A Zn atom (bonded to 4 O; 3.94 Å from the defect) at interstitial H (charge +1; as a hydroxyl; nearest metals Ga at 2.3 Å, Ga at 2.7 Å, Zn at 2.7 Å, In at 2.8 Å and Zn at 3.0 Å) in melt-quenched amorphous InGaZnO₄ (quench rate 270 K/ps) was studied in r²SCAN (remark: such values missed their lab check; a learned potential made the glass), where its C_Q (e²qQ/h) of ⁶⁷Zn equals -24.6 MHz and its EFG asymmetry parameter η equals 0.48.